Calculated properties

Within PBEsol on HSE06 geometries, Mn at a substitutional site (MnSi) in diamond cubic elemental silicon (space group Fd-3m) (charge 0, spin 3/2, about C3v symmetry, nucleus: Si with 4 Si at 2.33 to 2.36 Å, 3.85 Å from the atom with the most spin, mean of 3 alike) (remark: may be spin-contaminated; the isotropic part lacks core polarization) is found to have an isotropic ²⁹Si hyperfine coupling a of -4.22 MHz and an axial ²⁹Si hyperfine coupling b (A∥ = a + 2b) of -0.31 MHz.
Within HSE06, the H–vacancy complex (H_i–V_Si) in α-quartz silicon(IV) oxide (charge 0, spin 1/2, about C1 symmetry, nucleus: Si with 4 O at 1.60 to 1.62 Å, 3.6 Å from the atom with the most spin) (remark: the isotropic part lacks core polarization) is found to have an isotropic ²⁹Si hyperfine coupling a of -0.14 MHz and an axial ²⁹Si hyperfine coupling b (A∥ = a + 2b) of -0.30 MHz.
Within r2SCAN on HSE06 geometries, an interstitial Fe atom (Fe_i) in 4H-carborundum (4H polytype, charge 0, spin 1, about C3v symmetry, nucleus: Si with 4 C at 1.84 to 1.88 Å, 3.67 Å from the atom with the most spin) (remark: the isotropic part lacks core polarization) is found to have an isotropic ²⁹Si hyperfine coupling a of 9.48 MHz and an axial ²⁹Si hyperfine coupling b (A∥ = a + 2b) of -0.01 MHz.
C on Si's site in β-Si3N4 (space group P63/m) (charge -1, spin 1/2, about C1 symmetry, nucleus: Si with 4 N at 1.72 to 1.79 Å, 3.0 Å from the atom with the most spin) was studied in PBEsol on HSE06 geometries (remark: this charge is never the stable one; the isotropic part lacks core polarization), where its isotropic ²⁹Si hyperfine coupling a equals -77.3 MHz and its axial ²⁹Si hyperfine coupling b (A∥ = a + 2b) equals -4.09 MHz.